Within PBE+D3(BJ), a sheet of Al2InGaSe4 (remark: doubtful: it includes the strain energy of another functional's geometry) is found to have an alloy formation energy referenced to the corresponding In₃GaSe₄ and Al₃GaSe₄ sheets of -10.06 meV/atom.